First-principles data

- orthorhombic antipolar Hf0.75Zr0.25O2 (space group No. 61, Pbca) containing lanthanum on 12.5% of its cation sites and charge-balancing oxygen vacancies on 3.12% of its O sites, 0 GPa, Hf21Zr7La4O62 quasirandom supercell, single configuration: HSE06 on r2SCAN+rVV10 geometries (remark: not checked against measurements) highest occupied electronic level measured from that of the polar Pca2_1 structure, with energies lined up at the anions -0.07 eV, conduction band edge relative to that of the polar Pca21 phase, with levels aligned at the anions -0.14 eV
- β-Si3N4(0001) surface terminated with 6.0 NH2 and 6.0 NH per nm², band of the symmetric N-H stretch of weakly hydrogen-bonded NH2 bonded to Si (2 modes per cell) at the reacting site after the step N-MoF5* + NH3 → N-MoF4(NH2)* + HF (earlier: MoF6 binds at N-H and loses F as HF; one surface proton had also moved), 1.5 nm² per periodic cell: r2SCAN+rVV10 (remark: such values missed their lab check in r2SCAN+rVV10; the product may have lower forms) intensity-weighted ⟨ν̃_harm⟩ 3501 cm⁻¹, harmonic wavenumber ν̃ of the deuterated analogue (D instead of H) 2531 cm⁻¹
- rock salt MgO, vacancy-Ga pair (V_O–Ga_Mg), charge 0, spin 1/2, about C4v symmetry, nucleus: Mg with 6 O at 2.03 to 2.12 Å, 4.25 Å from the atom with the most spin, mean of 4 alike: r2SCAN on HSE06 geometries ²⁵Mg nuclear quadrupole coupling constant -4.21 MHz, Voronoi atomic spin population ρ 0.004 electrons
- pristine (111) facet of Ir, ordered monolayer of the thiol C6H6S (R-SH → RS* + ½ H2, R = phenyl), molecules packed at 3.93 per nm², 2 to a cell: r2SCAN+rVV10 on rev-vdW-DF2 geometries (remark: not checked against measurements; a thicker slab probably binds a little more strongly) SAM formation energy per molecule vs the unfunctionalized surface and gas-phase precursor (negative if exothermic) -2.12 eV
- the aqueous equilibrium [Ce(H2O)8]³⁺ + SO3²⁻ ⇌ [Ce(SO3)(H2O)7]⁺ + H2O, ligand, in any protonation state: sulfite: ωB97M-V/C-PCM//B3LYP-D4 with no outer waters (remark: the same calculation in ωB97M-V/SMD missed its lab check) decadic logarithm of the complexation constant at 25 °C 30.5
- Bi-doped 4H-SiC (P6₃mc, 0.781% of C sites substituted, 3.8×10²⁰ cm⁻³), periodically repeated neutral dopants, h site coordinated by 4 Si, r2SCAN lattice constants of the pristine host, site symmetry 3m, no SOC: r2SCAN (remark: not checked against measurements; another form is close in energy, and other methods may prefer it; its carriers are neither clearly free nor bound) calculated centre of gravity of the majority-spin impurity band in the band gap above the top of the valence band 0.26 eV, calculated lower edge of the majority-spin in-gap impurity band relative to the VBM 0.06 eV, calculated highest energy of the dopant-induced gap band in the majority spin channel with respect to the VBM 0.58 eV, electron occupancy of the in-gap impurity band in the majority-spin channel 100 %, percentage bismuth character of the dopant-induced in-gap band in the majority spin channel 25 %, total projected weight on Bi's neighbors of the in-gap impurity states in the majority spin channel 13 %
- amorphous indium gallium zinc oxide with an atomic ratio of In:Ga:Zn = 2:1:1, In atom (bonded to 6 O at 2.08 to 2.58 Å), pristine, quenched model 8: HSE06 on r2SCAN geometries (remark: such values missed their lab check, which had only other elements; a learned potential made the glass) ¹¹⁵In C_Q 242 MHz
- 3C-GaP, substitutional Pt on the Ga site (Pt_Ga), charge -2, spin 1/2, about Cs symmetry, nucleus: Pt with 4 P at 2.32 to 2.33 Å, part of the defect and with the most spin: HSE06 (remark: transition-metal guests' couplings missed their lab check; much of the isotropic part may be the PAW potential's error; the orbital term is left out, and may be large) isotropic hfcc for ¹⁹⁵Pt -215 MHz
- Ga2O3 in non-crystalline form, reaction Ga-O + NH3 → Ga-NH2 + H-O of one molecule with one Ga-O bond, one bond chosen as representative, 1.84 Å long, coordination 4 O at the attacked Ga and 3 Ga at the leaving O, angles to the bond at that O 114° and 114°: transition-state theory on r2SCAN+rVV10 (remark: not checked against measurements; a learned potential made the glass; other bonds change too; may be several orders of magnitude too high; the search is unsure in glasses with a metal; includes the molecule's move from another atom, where it may react more easily; the attacked bond doesn't fully break; no tunnelling or back reaction) decadic logarithm of the rate coefficient in s⁻¹ for a molecule in the site neighbouring the bond at 25 °C -21.9
- HfZrO4 in Pc, Al on Zr's site next to Ta on Hf's site, polar orthorhombic phase, Hf and Zr in alternate (001) planes, charge 0, atom: Ta with 7 O at 1.93 to 2.25 Å, part of the defect: r2SCAN net Bader charge on Ta in the ground state 2.94 e
- protolytic elimination of CH4 from Al(CH3)2Cl + H2O2 to form Al(CH3)(OOH)Cl in the gas phase: ωB97M-V//ωB97X-D3(BJ) Eckart tunneling correction factor for the highest transition state at 100 °C 1, Eckart tunneling correction factor for the highest transition state at 200 °C 1, Eckart tunneling correction factor for the highest transition state at 300 °C 1, Eckart tunneling correction factor for the highest transition state at 400 °C 1
- monoclinic ZrO2, F-Cl pair (F_O–Cl_O), charge +1, spin 1/2, on the O site with 3 Zr at a mean 2.09 Å and the O site with 3 Zr at a mean 2.09 Å, about C1 symmetry, nucleus: Cl with 3 Zr at 2.45 to 2.64 Å, 1 F at 2.61 Å and 3 O at 2.69 to 2.79 Å, part of the defect, 2.45 Å from the atom with the most spin: HSE06 (remark: the isotropic part lacks core polarization; in a test radical the isotropic part was over 25% off the all-electron value) smallest-magnitude principal value of the ³⁵Cl hyperfine tensor -0.81 MHz, intermediate-magnitude principal value of the ³⁵Cl hyperfine tensor -3.10 MHz, ³⁵Cl HFC tensor principal component (largest in magnitude) -4.54 MHz
- amorphous Al2O3 surface at a coverage of 7.2 OH per nm², F atom (in a molecule with no bond to the surface; bonded to C; F-C 1.35 Å; one of 2 alike) of intact adsorbed hexafluorobutadiene, adsorption density 0.90 nm⁻²: PBEsol ΔSCF on r2SCAN+rVV10 geometries (remark: its lab check passed, but had no case like this; one small patch, and a learned potential made the glass; the surface is metastable, as it has a lower form) binding energy Eb of the fluorine 1s level with respect to the vacuum level of the surface without adsorbates (calibrated to one measured line) 692.40 eV
- pristine p(2×2)-reconstructed Si(100) with buckled dimers, C atom (bonded to 3 H and C; one of 6 alike) of intact adsorbed SiH2(NHtBu)2, adsorption density 0.42 nm⁻²: HSE06 ΔSCF on r2SCAN+rVV10 geometries (remark: not checked against measurements; at best metastable, as a reacted form is lower) core-level C 1s binding-energy shift (relative to C bonded to 3 H and C in gaseous SiH2(NHtBu)2) -0.55 eV
- Si2H6* on CsCl-structured RuSi(110), Ru/Si-terminated, precovered with 7.2 Cl nm⁻², slab cell with a surface area of 0.97 nm²: rev-vdW-DF2 (remark: this method missed its lab check on clean surfaces; the surface itself rearranges; the layer rearranges into a higher form than its reference, and a lower one may exist) chemisorption or physisorption energy (negative if bound) -1.81 eV
- amorphous InZnO_x (In/Zn = 1/1), O atom (bonded to 2 In and 2 Zn; 3.52 Å from the defect) at interstitial H (charge +1; as a hydroxyl; nearest metals Zn at 2.3 Å, Zn at 2.3 Å, Zn at 2.6 Å, In at 2.6 Å and In at 2.8 Å): LAK on r2SCAN geometries (remark: such values missed their lab check; a learned potential made the glass; the sign means little, as η is near 1) ¹⁷O C_Q 1.67 MHz
- aminated monoclinic HfO2(001) with 3.8 bridging NH2 and 3.8 bridging OH per nm², recoil ejection of H from the surface, outermost H coordinated to 1 N of the surface, one run after a 5.673 eV kick straight out along the normal, lateral cell area 1.06 nm², 0 K: r2SCAN molecular dynamics peak restoring force on H 5.08 eV/Å, H height change z − z0 at the peak restoring force 0.44 Å, emission angle with respect to the normal at the moment the hydrogen escapes the surface 39 °, E_kin,∥(H) on clearing the surface 0.15 eV, instantaneous kinetic energy of the substrate atoms as the H breaks clear 0.42 eV, Δr_max of the slab atoms as the ejected H comes clear 1.32 Å
- neutral Sc–N bond hydrolysis in ScCl2(H2O)–NHSc(OH)2(H2O) (ScN cluster model) in water, pure-water hydrolysis, 3 explicit water molecules added: ωB97M-V/SMD//B3LYP-D4 (remark: this method missed its lab check; includes the metal's uptake of water; the metal may hold too few waters; forms with a further bridge, which can be much lower, were left out) reactant-complex free energy at 25 °C, referenced to the free reactants -108.9 kJ/mol, free energy of the activated complex relative to the isolated reactants, Sc-N rupture and H transfer, 25 °C -40.3 kJ/mol, Gibbs energy ΔG of the post-reactive complex relative to the reactants at infinite separation (25 °C) -156.4 kJ/mol
- PtCl2(CO)2 adsorbed on Si-terminated PtSi(011) (axes b < a < c) carrying 15.8 preadsorbed Si per nm², slab cell with a surface area of 1.58 nm²: RPBE//rev-vdW-DF2 (remark: the same calculation in rev-vdW-DF2 missed its lab check on clean surfaces; the surface itself rearranges; an adsorbed state may be short-lived; the search may have missed a lower arrangement of the layer) chemisorption or physisorption energy (negative if bound) -0.04 eV
- RhSi in Pnma, one P atom captured by the Rh monovacancy, P coordination: 5 Rh + 3 Si, one Si shifted from Si site to Rh site, includes vacancy creation, reference states: gaseous P2 for P, pure element for removed Rh: RPBE on rescaled r2SCAN geometries (remark: not checked against measurements) solution energy without ZPE correction 2.26 eV, ΔE_sol (with r2SCAN ZPE correction) 2.30 eV
- amorphous indium gallium zinc oxide with an atomic ratio of In:Ga:Zn = 1:3:2, mean spectrum of 8 random O atoms, defect-free, melt-quenched sample 8, broadened by 1 eV, energy scale aligned to the experimental peak of ZnO: r2SCAN with half a core hole (remark: not checked against measurements; a learned potential made the glass) cross-section at the top of the only O K-edge NEXAFS peak 1.10 Mb
- parallel bilayer of MoSi2N4 in AbBcBbA AbBcBbA stacking, under 2 GPa of vertical compressive stress, atomic planes lettered upward, capitals mark anions: r2SCAN+rVV10 (remark: not checked against measurements) energy (enthalpy) relative to AbBcBbA BcCaCcB stacking 104.85 meV per unit cell, distance from the top atomic plane of the lower layer to the bottom atomic plane of the upper layer 3.275 Å
- *N(CH3)2 → *CH3NCH2 + *H on Ni2Al3(10-11) (Al-terminated): rev-vdW-DF2 (remark: this method missed its lab check; the barrier may be too low, as DFT didn't follow the whole path) Ea from the adsorbed reactant 1.07 eV
- V_O–N complex near the a-HfO2/a-SiO2 interface, d_int = 1.2 Å (in a-HfO2, from interface #1): HISS (remark: one site in one model; includes a wider rearrangement of the stack; the same calculation in HSE06 missed its lab check) ε(+2/-1) − E_VBM, a-HfO2 2.70 eV
- aqueous species Pd(C3H2O4)2²⁻, square planar, singlet, ligand bound by 4 carboxyl O; ligand, in any protonation state: malonate: B3LYP-D4/C-PCM with no outer waters highest ν_harm 3165 cm⁻¹
- hydrogen interstitial (H_i) in a-In-Ga-Zn-O with In:Ga:Zn = 3:1:1, averaged across samples: r2SCAN + transition-state theory (remark: a learned potential made the glass; the activation energy is too high, to judge by measurements) log10 of the effective defect diffusivity in cm²/s at 100 °C, Fermi level at the conduction band minimum, including trapping at charge -1 -18.1, log10 of the effective defect diffusivity in cm²/s at 200 °C, Fermi level at the conduction band minimum, including trapping at charge -1 -14.5
- Si(OH)3-CF3 dissolved in water, prior to attack on the bond marked by the dash: B3LYP-D4/C-PCM r(Si–C_leaving) 1.929 Å
- amorphous In-Ga oxide (In:Ga = 2:1), O atom (bonded to 2 In and 2 Ga; 3.18 Å from the defect) at interstitial H (charge +1; as a hydroxyl; nearest metals Ga at 2.4 Å, Ga at 2.4 Å, Ga at 2.4 Å, In at 2.8 Å and In at 2.9 Å): LAK on r2SCAN geometries (remark: such values missed their lab check; a learned potential made the glass) ¹⁷O C_Q 1.57 MHz
- an O vacancy near the interface of SiO2 on Si(111), 4.5 Å into the amorphous SiO2 from interface 1, at a site bonded to 2 Si: HSE06 (remark: one site in one model; this method missed its lab check) spacing of the (q/q−1) and (q+1/q) charge transition levels, U_eff = ε(q/q−1) − ε(q+1/q), at q = +1 -1.24 eV
- Nb4N3 in I4/mmm, Na migration by the vacancy mechanism, on Nb's site, paired with a vacancy of Nb: r2SCAN (remark: this method missed its lab check) Q at fixed vacancy concentration 3.62 eV
- rock salt ZnO with Sc on 12.5% of the cation sites and compensating vacancies on 6.25% of the cation sites, stress-free, one quasi-random Zn39Sc6O48 cell: r2SCAN (remark: the same calculation in HSE06 missed its lab check) calculated band gap (counting any defect levels) 2.1 eV
- the product complex of the gas-phase ligand exchange Rh(hfac)(CO)2 + Al(CH3)2Cl → RhCl(CO)2 + Al(hfac)(CH3)2, singlet; hfac: hexafluoroacetylacetonate: ωB97X-D3(BJ) Rh–O distance (bond broken in the reaction) 3.23 Å, Mayer bond order of the reaction's scissile Rh–O bond 0.00, Al–Cl distance (bond broken in the reaction) 2.39 Å, Mayer bond order of the reaction's scissile Al–Cl bond 0.50, Rh-Cl bond distance (bond that forms during the reaction) 2.36 Å, Mayer bond order for the rhodium–chlorine bond established in the course of the reaction 0.63